{"compound": "Cu6Ir2Hg3Mg", "space_group": "No. 160", "method": "DFT-r2SCAN", "mean density of states in a window of roughly ±0.4 eV centred on E_F [states/eV per atom]": 0.393, "max. Γ phonon freq. (computed cell) [cm^-1]": 305.4, "excess enthalpy over a mechanical mixture of R-3m Mg2IrCu3 and R-3m Hg2IrCu3 [meV atom⁻¹]": -20.41}
{"compound": "Sn2SO2", "space_group": "Cm", "method": "rev-vdW-DF2", "remark": "doubtful: it includes the strain energy of another functional's geometry", "excess enthalpy over a mechanical mixture of C2/m Sn2O3 and C2/m Sn2S3 [meV atom⁻¹]": 43.19}
{"compound": "Ni2Ru4NbTa", "space_group": "No. 139", "method": "mBEEF", "formation enthalpy [eV atom⁻¹]": -0.28}
{"compound": "CdSc2O4", "space_group": "Fd-3m", "method": "DFT-r2SCAN", "max. Γ phonon freq. (computed cell) [cm^-1]": 639.4}
{"compound": "NiC2N2S2", "space_group": "No. 2", "method": "rVV10", "theoretical density [g/cm^3]": 2.593, "mean nearest-neighbour distance [Å]": 1.423, "lattice parameter a [Å]": 3.669, "lattice parameter b [Å]": 5.543, "cell length c [Å]": 6.077, "average Ni-site bond length (2 nearest neighbors) [Å]": 1.948}
{"compound": "GaZnTi", "space_group": "No. 187", "method": "optPBE-vdW", "mean atomic volume [Å³/atom]": 15.6}
{"compound": "Li2BeBr4", "space_group": "No. 121", "method": "DFT-r2SCAN", "static ε_r": 4.6}
{"compound": "In2ZnRh2La", "space_group": "No. 66", "method": "DFT-r2SCAN", "remark": "doubtful: the cell and its end members may not have kept one structure", "excess enthalpy over a mechanical mixture of P6/mmm LaRh2Zn3 and P6/mmm LaRh2In3 [meV atom⁻¹]": 12.22}